formula, case, theory, remark, In 1s BE shift (initial state only) vs. mean In BE of the defect-free film [eV], defect-induced initial-state shift in the In 1s binding energy of the same atom [eV]
amorphous In-Ga oxide (In:Ga = 2:1), "In atom (bonded to 5 O and 1 H; to 6 O without the defect; 1.98 Å from the defect) at an O vacancy holding one H (charge +1; as H on metal; the missing O was bonded to 2 In and 1 Ga; nearest metals Ga at 1.9 Å, In at 2.0 Å, In at 2.1 Å, Ga at 3.4 Å and In at 3.6 Å)", r²SCAN, "not checked against measurements; a learned potential made the glass; without the cell's charged background, about 0.2 eV higher per unit of positive charge; with the core hole its sign may differ", -0.26, 0.32